1. MoAgCu2 [Pmm2]: GGA-PBEsol Poisson's ratio (Hill) 0.398, longitudinal sound velocity vl (polycrystalline) 4.773 km s⁻¹, S-wave velocity of the polycrystalline material 1.964 km s⁻¹, Debye temperature (elastic) 275.5 K
2. PdTeSe [P21/c], uniaxial strain ∥ [010]: -0.8%: v2-sregTM DOS within ~0.4 eV of EF 0.507 states/eV per atom
3. TiNbSi2As2 [P4mm]: TPSS V/N 15.9 A^3/atom
4. white tin (tin): HISS DOS within ~0.4 eV of EF 0.390 states/eV per atom
5. Ca2ScO3Cl [P4/nmm]: GGA-PBEsol V/N 15.1 A^3/atom
6. rock-salt zinc(II) oxide [Fm-3m], uniaxial strain ∥ [111]: -1.5%: HISS calculated min. direct gap 5.072 eV; vs expt.: unstrained ZnO (P63mc): band gap 3.3 eV (298 K)
7. MgYCu2 [Fm-3m]: DFT-LDA DOS within ~0.2 eV of EF 0.791 states/eV per atom, ⟨vF⟩ 4.429 10⁵ m/s, shear modulus (VRH average) 26.47 GPa, VRH Young's modulus 71.95 GPa, elastic modulus C11 119.9 GPa, elastic modulus C12 68.00 GPa
8. Ir2Au [I4/mmm]: PET-OMAD-S (machine-learned potential) (remark: without LO-TO splitting) maximum zone-center phonon frequency (no LO-TO splitting) 201 cm⁻¹
9. RbCl2F [P4/mmm]: GGA-PBEsol formation enthalpy -1.44 eV per atom
10. AlInGa4P4Sb2 [P1]: HSE06 hybrid DFT calculated E_gap 1.42 eV
11. WVMo2S8 [P-6m2]: HSE06+D3(BJ) formation enthalpy -1.08 eV per atom
12. Cd2GeSiP4 [I-4]: HSE06 hybrid DFT calculated E_gap 2.10 eV
13. GaAlB3N5 [R3m], -0.75% biaxial strain in the (0001) plane: GGA-PBEsol V/N 7.7 A^3/atom
14. In2Al5As5Bi2 [R3m]: r2SCAN meta-GGA calculated min. direct gap 0.160 eV
15. B3 beryllium sulphide, under biaxial strain of -1% in the (111) plane: r²SCAN+D3(BJ) V/N 14.1 A^3/atom
16. MgSe [P42/mnm], +0.8% biaxial strain in the (100) plane: r²SCAN+D3(BJ) ΔE vs. the undeformed cell -0.187 meV per atom, average in-plane normal stress (+ tensile, − compressive) -0.063 GPa
17. YNi3Al2 [Cmmm]: PET-OMat-S (machine-learned potential) shear modulus (VRH average) 64.26 GPa, VRH Young's modulus 164.0 GPa, Poisson's ratio (Hill) 0.276, longitudinal sound velocity vl (polycrystalline) 5.930 km s⁻¹, S-wave velocity of the polycrystalline material 3.298 km s⁻¹, Debye temperature (elastic) 444.0 K
18. NiGa2S4 (nickel gallium sulfide) [C2/m]: r²SCAN+rVV10 formation enthalpy -0.81 eV per atom
19. La2NiZn [Amm2]: SevenNet-l3i5 (machine-learned potential) (remark: doubtful: it relaxed to a cell whose proportions differ from the given one's by over 8%; without LO-TO splitting) maximum zone-center phonon frequency (no LO-TO splitting) 146 cm⁻¹
20. Y3Mg2In [P4/mmm], using the Y3Ag2In cell parameters: r2SCAN meta-GGA ⟨dNN⟩ 3.176 Å, average nearest-neighbor distance at the 8-coordinate Mg site 3.178 Å
21. Rb4Li2BiSb [Amm2], +3% uniaxial strain along [001]: HSE06 hybrid DFT V/N 41.2 A^3/atom
22. Cu2ZnGeSe2Te2 [Fmm2]: PET-MAD-S 1.6 (machine-learned potential) shear modulus (VRH average) 25.63 GPa, VRH Young's modulus 66.86 GPa, Poisson's ratio (Hill) 0.304, longitudinal sound velocity vl (polycrystalline) 3.982 km s⁻¹, S-wave velocity of the polycrystalline material 2.111 km s⁻¹, Debye temperature (elastic) 241.9 K
23. L12 Fe3Pt, under biaxial strain of +3% in the (111) plane: r²SCAN+SOC DOS within ~0.2 eV of EF 0.617 states/eV per atom, largest local magnetic moment (spin contribution) 3.068 μB, magnitude of the largest atomic orbital magnetic moment 0.080 μB; vs expt.: unstrained Fe3Pt (ordered fcc, Pm-3m): ordered moment 2.7 μB (for Fe)
24. HgZn3SeTe3 [Pmm2], +1.12% shear strain between [100] and [010]: HSE06 hybrid DFT (remark: without LO-TO splitting) maximum zone-center phonon frequency (no LO-TO splitting) 192 cm⁻¹
25. Sc2HfIr2 [P-3m1], +0.75% uniaxial strain along [11-20]: HSE12s calculated E_gap 0.00 eV
26. Ni2SnO4 [Fd-3m]: GGA-PBEsol (remark: not the ground state) formation enthalpy -1.02 eV per atom
27. Li2PbGeSeS3 [Cm]: HSE06 hybrid DFT D_calc 4.475 g/cm^3, ⟨dNN⟩ 2.371 Å, length of lattice vector a 8.029 Å, b lattice parameter 9.232 Å, unit cell dimension c 6.134 Å, cell angle beta (conventional cell) 130.1 degrees
28. MnPt5 [Cmmm]: r2SCAN meta-GGA lowest optical phonon frequency at Γ (imaginary shown as negative) 93.27 cm⁻¹
29. ordered Zn0.5Hg0.5O [C2/c], (001) plane strained biaxially by -4.5%, remaining dimensions unchanged: GGA-PBEsol (remark: doubtful) static dielectric constant ε0 14.0
30. Ru3Co2Al5 [P2/m]: HSE06 hybrid DFT calculated E_gap 0.00 eV
31. ordered MoS1.75Te0.25 [R3m]: GGA-PBEsol lowest optical phonon frequency at Γ (imaginary shown as negative) 85.99 cm⁻¹
32. ordered Ba0.8Sr0.2Te [R-3m]: optB88-vdW (remark: doubtful: it includes the strain energy of another functional's geometry) formation enthalpy -1.89 eV per atom